First-principles data

MoOF adsorbed on Mo(110) already carrying 7.1 N adatoms per square nanometre, 1.12 nm² cell; rev-vdW-DF2 (remark: the layer rearranges into a higher form than its reference, and a lower one may exist); nearest-neighbour distance from adsorbate Mo to surface Mo 2.53 Å; d_min(O–Mo), adsorbate O to surface Mo 2.06 Å; adsorbate Mo–F bond length 1.88 Å; adsorbate Mo–O bond length 2.25 Å
amorphous SiO2 with 4.1×10¹⁴ OH/cm², reaction [C7H17NO2Si]H* + Ru(EtCp)2 → [C7H17NO2Si]Ru(EtCp)* + EtCpH (Ru(EtCp)2 = bis(ethylcyclopentadienyl)ruthenium) at a full inhibitor layer of (3-aminopropyl)triethoxysilane (bound by APTES + H* → SiC7H18NO2* + C2H6O; 1.4 per nm²), 1.45 nm² cell, gas at 10 Pa; transition-state theory on HSE06-D3(BJ)//r2SCAN+rVV10 (remark: not checked against measurements; an unconfirmed saddle; one patch of a glass that a learned potential made; the slab has a lower form; with estimated vibrations); log10 of the rate constant from the adsorbed state in s⁻¹ at 250 °C -15.9
SiH3Cl adsorbed on bare NiSi(010), in the setting Pnma, whose b is the shortest axis, coverage 0.89 per nm², intact; r2SCAN+rVV10 (remark: partly dissociated, with a bond stretched by over 18%; the thin slab distorts; the surface is metastable, as it has a lower form; at best metastable, as a reacted form is lower in r2SCAN+rVV10); nearest adsorbate Si–surface Si bond distance 2.34 Å; d_min(Cl_ads-Ni_surf) 2.31 Å; d_min(H_ads-Ni_surf) 1.80 Å; d_min(H_ads-Si_surf) 1.68 Å; largest change in Si-Cl bond length on adsorption 0.424 Å; largest change in Si-H bond length on adsorption 0.175 Å
TaSi2(10-12) slab with one Ag atom substituted at the Ta site 0.8 Å below its Si-terminated surface; r2SCAN+rVV10 on rescaled rev-vdW-DF2 geometries (remark: the same calculation in rev-vdW-DF2 missed its lab check on pure metals); Ag_Ta defect formation energy with chemical potentials from solid Ag and solid Ta 2.09 eV; ΔE_seg (this site minus the equivalent site at 4.2 Å depth) -1.98 eV
clean Si(001) 2×1, reaction SiHCl3(g) → SiCl3* + H* (dissociative adsorption) at the two atoms of one dimer (bare Si and bare Si), 2.36 nm² cell; transition-state theory on rev-vdW-DF2//r2SCAN+rVV10 (remark: r2SCAN+rVV10 missed its lab check on barriers); log rate (base 10, s⁻¹ per free site) with the gas at 1 Torr as the initial state, at 400 °C 1.1; log rate (base 10, s⁻¹ per free site) with the gas at 1 Torr as the initial state, at 600 °C 1.2; log rate (base 10, s⁻¹ per free site) with the gas at 1 Torr as the initial state, at 800 °C 1.3; log rate (base 10, s⁻¹ per free site) with the gas at 1 Torr as the initial state, at 1000 °C 1.4; log10 of the rate coefficient in s⁻¹ for crossing the barrier out of the adsorbed state at 400 °C 9.6; log10 of the rate coefficient in s⁻¹ for crossing the barrier out of the adsorbed state at 600 °C 10.1
HF2⁻-mediated Ga–As bond scission in the GaAs model cluster Ga(OH)2(H2O)-AsH2 in water, 3 further explicit waters, etchant at 1 mol/L, a path on which the metal first binds the new group; ωB97M-V/C-PCM//B3LYP-D4 (remark: this method missed its lab check; in ωB97M-V/SMD it lies below a neighboring minimum, so is no barrier from that side; the vibrations don't confirm a saddle; includes the metal's uptake of water; the metal may hold too few waters); Gibbs free energy of TS3 (Ga-As bond cleavage) relative to the separated reactants at 25 °C 2.8 kJ/mol
ethylenediamine-assisted Si–O hydrolysis step in the aqueous etching of SiO2 (modeled by the Si(OH)2F-OSi(OH)3 cluster), 3 further explicit waters, etchant at 1 mol/L, associative path; ωB97M-V/C-PCM//B3LYP-D4 (remark: this method missed its lab check); Gibbs free energy barrier at 25 °C (largest rise from the reactants or any preceding minimum) 31.1 kJ/mol; log10(k_Eyring/s⁻¹) per bond at 25 °C with 1 mol/L etchant 7.3
the aqueous equilibrium [Hf(OH)4(H2O)2] + C3H7NO2 ⇌ [Hf(C3H6NO2)(OH)3(H2O)] + 2 H2O, ligand, in any protonation state: L-alaninate; r2SCAN-D4/SMD//B3LYP-D4 with 12 explicit outer waters (remark: not checked against measurements, and ωB97M-V/SMD's mean absolute error on binding constants is 1.8 log units); decadic logarithm of K_eq at 25 °C 0.2